PdCu$_4$Sb in F-43m, neutral antimony-on-palladium antisite defect, 24-atom cell, from the pure elements by GGA-PBEsol -> formation energy 0.53 eV
Ga$_3$NPAs in P3m1, neutral arsenic interstitial, 36-atom cell, from the pure elements by DFT-LDA (remark: doubtful: it includes the strain energy of another functional's geometry) -> formation energy -0.41 eV
FePd9Ag2 in P4/mmm, neutral Ag vacancy, 24-atom cell, from the pure elements by PET-OMat-S (machine-learned potential) -> formation energy 1.40 eV
LaZr2CrN4 in P21/m, neutral Cr vacancy, 32-atom cell, from the pure elements by HSE (remark: doubtful: it includes the strain energy of another functional's geometry) -> formation energy -0.99 eV